ZnCdSSe in P3m1, #156, neutral Cd-site vacancy, simulation box of 36 atoms / PBEsol / avg. 1NN radial relaxation around the defect (+ outward, − inward): -0.202 Å / largest atomic shift in the host crystal: 0.210 Å
RuLaSr₂O₆ in R-3, #148, neutral Sr-site vacancy, simulation box of 30 atoms / PBEsol (remark: not the ground state) / avg. 1NN radial relaxation around the defect (+ outward, − inward): 0.193 Å / largest atomic shift in the host crystal: 0.248 Å
α-LiH2N in I-4, neutral H vacancy (site 1 of 2), 64-atom cell / PBEsol / avg. 1NN radial relaxation around the defect (+ outward, − inward): 0.030 Å / largest atomic shift in the host crystal: 0.477 Å
SnFeRu₂ in Fm-3m, #225, neutral Sn on the Ru site, simulation box of 32 atoms / PBEsol / avg. 1NN radial relaxation around the defect (+ outward, − inward): 0.102 Å / largest atomic shift in the host crystal: 0.138 Å
Al₂GaInO₆ in R3, #146, neutral O-site vacancy (site 2 of 2), simulation box of 40 atoms / PBEsol / avg. 1NN radial relaxation around the defect (+ outward, − inward): 0.000 Å / largest atomic shift in the host crystal: 0.302 Å
WNbO₄ in Cmmm, #65, neutral Nb on the W site, simulation box of 24 atoms / LDA / avg. 1NN radial relaxation around the defect (+ outward, − inward): 0.037 Å / largest atomic shift in the host crystal: 0.061 Å
cubic ZnTe, neutral Zn on the Te site, simulation box of 32 atoms / PBE / avg. 1NN radial relaxation around the defect (+ outward, − inward): -0.062 Å / largest atomic shift in the host crystal: 0.062 Å
Si₂CGe in P-4m2, #115, neutral Ge-site vacancy, simulation box of 32 atoms / PBE / avg. 1NN radial relaxation around the defect (+ outward, − inward): -0.254 Å / largest atomic shift in the host crystal: 0.457 Å